| Compound | System | Functional | Remark | Shortest bond length Si-O [Å] | Longest bond length Si-O [Å] | Bond length Si-O (to the adsorbate) [Å] |
|---|---|---|---|---|---|---|
| am-SiO$_2$ with a surface OH concentration of 4.1 per nm² | surface Si atom (bonded to 3 O, and to O of the adsorbate; 1.2 Å below the adsorbate-free surface's top heavy atom) beside reacted CO2 (inserted into a surface Si-O bond), coverage 0.69 per nm² | r2SCAN+rVV10 | one small patch, and a learned potential made the glass; the surface is metastable, as it has a lower form; other products may be lower | 1.58 | 1.62 | 1.68 |